HSE12 predicts that the barium europium antimonide Ba2EuSb2 [P-3m1] has a largest on-site spin moment of 6.761 μB.

r²SCAN gives MgMn6Se5Te2 [R3m] a largest on-site spin moment of 4.502 μB.

HSE gives rhombohedral MnSb<sub>4</sub>Se<sub>8</sub> [R-3m, rhombohedral] (remark: doubtful: the run may have ended in a false, metastable or unconverged electronic or spin state) a largest on-site spin moment of 4.306 μB.

HSE gives monoclinic AgCr<sub>3</sub>Se<sub>8</sub> [C2/m, monoclinic] a largest on-site spin moment of 3.144 μB.

GGA-PBEsol gives trigonal CrO<sub>8</sub>RbS<sub>2</sub> [P-3, trigonal] ([0001]–[1-100] shear strain: +2.4%) a largest on-site spin moment of 2.766 μB, a strain-induced change in total energy of 0.547 meV per atom and a τ<sub>shear</sub> of 0.523 GPa.

HSE predicts that tetragonal GeMoO<sub>4</sub> [P-42<sub>1</sub>m, tetragonal] has a largest on-site spin moment of 1.762 μB.

rVV10 predicts that triclinic C<sub>5</sub>H<sub>10</sub>N<sub>2</sub>NiO<sub>8</sub> [P-1, triclinic] has a largest on-site spin moment of 1.635 μB.

HSE gives CuZnS2O8 [C2/m] (+1.5% biaxial strain in the (001) plane) a largest on-site spin moment of 0.819 μB, a strain-induced change in total energy of 2.712 meV per atom and a mean in-plane stress (negative in compression) of 2.503 GPa.